Pt$_{2}$VO$_{6}$ (No. 12); r²SCAN+U; volume: 11.0 Å³ per atom